Simulation summary

Formula	Case	Theory	Stretched C-H bond length in the TS geometry (bond breaking) [Å]	Imaginary frequency of the transition state (magnitude, rigid slab) [1/cm]	q_Bader(ads) at the TS [e]	ΔZPE‡ (forward) [eV]
the reaction CH3CCHCCH2* → CH3CCHCCH* + H* on Si-terminated NiSi2(111)	-	rev-vdW-DF2	1.89	812	-2.32	-0.19
H atom transfer from adsorbed CH3CHCH2 to the Al-terminated RuAl(100) surface, leaving CH3CCH2*	-	rev-vdW-DF2	1.46	568	-1.47	-0.15
elementary step cyclo[C(CH2CH3)CH2CH2CH2CH2CH]* → cyclo[C(CH2CH3)CH2CH2CH2CHCH]* + H* on the Ru(0001) surface	-	rev-vdW-DF2	1.46	806	-0.24	-0.13
reaction Rh(hfac)* → Rh(CF3C(O)CC(CF3)O)* + H* on Rh(111)	hfac: hexafluoroacetylacetonate	rev-vdW-DF2	1.60	859	-0.66	-0.17
the reaction CHCHCHCCHO* → CCHCHCCHO* + H* on Ir(111)	-	rev-vdW-DF2	1.43	662	-0.60	-0.14
the reaction CH3NH2* → CH2NH2* + H* on Ni/Si-terminated NiSi(010) (axes b < a < c)	-	rev-vdW-DF2	1.60	969	-0.26	-0.16
loss of one H atom from adsorbed CH3C(O)2CHC(CH2)O to the Mo(111) surface, leaving CH3C(O)2CC(CH2)O* and H*	-	rev-vdW-DF2	1.78	761	-2.54	-0.18
decomposition of adsorbed CHNH to adsorbed CNH and adsorbed H on silicon-terminated TiSi(210) (indexed with b < c < a)	-	rev-vdW-DF2	1.52	874	-1.08	-0.20
elementary step cyclo[CH(CH3)CH2CH2CH2CH2]* → cyclo[C(CH3)CH2CH2CH2CH2]* + H* on the Pt(111) surface	-	rev-vdW-DF2	1.58	918	0.26	-0.12
H atom transfer from adsorbed CH2C to the Al-terminated Al3Ti(110) surface, leaving CHC*	-	rev-vdW-DF2	1.82	772	-2.75	-0.18
the reaction Pt(MeCp)* → Pt(cyclo[C(CH2)CHCHCHCH])* + H* on Si-terminated PtSi(011) (axes b < a < c)	-	rev-vdW-DF2	1.49	742	-1.20	-0.15
loss of one H atom from adsorbed CH3N to the Co(0001) surface, leaving CH2N* and H*	-	rev-vdW-DF2	1.50	880	-0.67	-0.14